First-principles data

cubic intermetallic Ti2FeCo (Fm-3m) / DFT (r2SCAN) / 3d orbital population per Ti atom (occupied states): 2.9 / titanium 3d band centre (filled states only, Fermi level at zero): -2.24 eV / 3d orbital population per Fe atom (occupied states): 6.9 / iron 3d band centre (filled states only, Fermi level at zero): -1.93 eV / 3d orbital population per Co atom (occupied states): 7.8 / cobalt 3d band centre (filled states only, Fermi level at zero): -2.54 eV
monoclinic intermetallic Ba8In2Ga (C2/m) / DFT (r2SCAN) / 5p orbital population per Ba atom (occupied states): 6.0 / barium 5p band centre (filled states only, Fermi level at zero): -14.47 eV / 5s orbital population per In atom (occupied states): 1.7 / indium 5s band centre (filled states only, Fermi level at zero): -4.82 eV / 5p orbital population per In atom (occupied states): 3.6 / indium 5p band centre (filled states only, Fermi level at zero): -0.76 eV
Ca7TiN6 (Ibam) / DFT (r2SCAN) / 3d orbital population per Ti atom (occupied states): 2.4 / VBM-referenced center of mass of the occupied Ti 3d partial DOS: -1.92 eV / 2p orbital population per N atom (occupied states): 4.7 / VBM-referenced center of mass of the occupied N 2p partial DOS: -1.16 eV
monoclinic Y6CS5 (C2/m) / DFT (r2SCAN) / 4d orbital population per Y atom (occupied states): 2.1 / 2p orbital population per C atom (occupied states): 3.4 / carbon 2p band centre (filled states only, Fermi level at zero): -2.67 eV / 3p orbital population per S atom (occupied states): 4.7 / sulfur 3p band centre (filled states only, Fermi level at zero): -5.32 eV
trigonal calcium cadmium antimonide CaCd2Sb2 (P-3m1) / r²SCAN+rVV10 / 4d orbital population per Cd atom (occupied states): 10 / VBM-referenced center of mass of the occupied Cd 4d partial DOS: -9.34 eV / 5s orbital population per Sb atom (occupied states): 1.8 / VBM-referenced center of mass of the occupied Sb 5s partial DOS: -9.57 eV / 5p orbital population per Sb atom (occupied states): 4.7 / VBM-referenced center of mass of the occupied Sb 5p partial DOS: -2.54 eV
orthorhombic intermetallic MgCu6Ga6 (Immm) / DFT (r2SCAN) / 3d orbital population per Cu atom (occupied states): 9.7 / copper 3d band centre (filled states only, Fermi level at zero): -3.77 eV / 4s orbital population per Ga atom (occupied states): 1.3 / gallium 4s band centre (filled states only, Fermi level at zero): -6.60 eV / 4p orbital population per Ga atom (occupied states): 2.5 / gallium 4p band centre (filled states only, Fermi level at zero): -4.02 eV
triclinic C7H16ClN3SSn (P-1) / r²SCAN+rVV10 / 5p orbital population per Sn atom (occupied states): 1.4 / VBM-referenced center of mass of the occupied Sn 5p partial DOS: -3.07 eV / 2p orbital population per C atom (occupied states): 3.0 / VBM-referenced center of mass of the occupied C 2p partial DOS: -4.94 eV / 3p orbital population per S atom (occupied states): 4.3 / VBM-referenced center of mass of the occupied S 3p partial DOS: -2.43 eV
rhombohedral MgGeP (R-3m) / DFT (r2SCAN) / 4s orbital population per Ge atom (occupied states): 1.4 / germanium 4s band centre (filled states only, Fermi level at zero): -9.21 eV / 4p orbital population per Ge atom (occupied states): 2.5 / 3p orbital population per P atom (occupied states): 4.6 / phosphorus 3p band centre (filled states only, Fermi level at zero): -2.69 eV
monoclinic palladium gallium iodide PdGa2I8 (C2/m) / r²SCAN+rVV10 / 4d orbital population per Pd atom (occupied states): 9.1 / VBM-referenced center of mass of the occupied Pd 4d partial DOS: -2.04 eV / 4s orbital population per Ga atom (occupied states): 1.1 / VBM-referenced center of mass of the occupied Ga 4s partial DOS: -7.03 eV / 4p orbital population per Ga atom (occupied states): 1.8 / 5p orbital population per I atom (occupied states): 5.1
rhombohedral silver titanium telluride AgTi3Te6 (R-3) / r²SCAN+rVV10 / 5p orbital population per Te atom (occupied states): 4.5 / tellurium 5p band centre (filled states only, Fermi level at zero): -3.09 eV
tetragonal intermetallic Sr2CaAu4Ga3 (P-4m2) / DFT (r2SCAN) / 5d orbital population per Au atom (occupied states): 9.7 / gold 5d band centre (filled states only, Fermi level at zero): -4.98 eV / 4s orbital population per Ga atom (occupied states): 1.5 / gallium 4s band centre (filled states only, Fermi level at zero): -6.27 eV / 4p orbital population per Ga atom (occupied states): 2.7 / gallium 4p band centre (filled states only, Fermi level at zero): -2.66 eV
orthorhombic copper(II) fluoride (CuF2) (Pnma) / r²SCAN+U / 3d orbital population per Cu atom (occupied states): 9.1 / VBM-referenced center of mass of the occupied Cu 3d partial DOS: -3.01 eV / 2p orbital population per F atom (occupied states): 5.7 / VBM-referenced center of mass of the occupied F 2p partial DOS: -3.26 eV
CsK2In3Cl6 (C2/m) / r²SCAN+rVV10 / 5p orbital population per In atom (occupied states): 0.8 / 3p orbital population per Cl atom (occupied states): 5.6 / VBM-referenced center of mass of the occupied Cl 3p partial DOS: -2.73 eV
ZrTiCS (P-3m1) / DFT (r2SCAN) / 3p orbital population per S atom (occupied states): 4.6 / sulfur 3p band centre (filled states only, Fermi level at zero): -5.08 eV
YAu2Te3 (C2/m) / r²SCAN+rVV10 / 4d orbital population per Y atom (occupied states): 2.1 / 5d orbital population per Au atom (occupied states): 9.7 / gold 5d band centre (filled states only, Fermi level at zero): -4.12 eV / 5s orbital population per Te atom (occupied states): 1.8 / tellurium 5s band centre (filled states only, Fermi level at zero): -11.10 eV / 5p orbital population per Te atom (occupied states): 4.4
V6GaSb (Pm-3) / DFT (r2SCAN) / 5s orbital population per Sb atom (occupied states): 1.4 / antimony 5s band centre (filled states only, Fermi level at zero): -10.99 eV / 5p orbital population per Sb atom (occupied states): 3.7 / antimony 5p band centre (filled states only, Fermi level at zero): -4.48 eV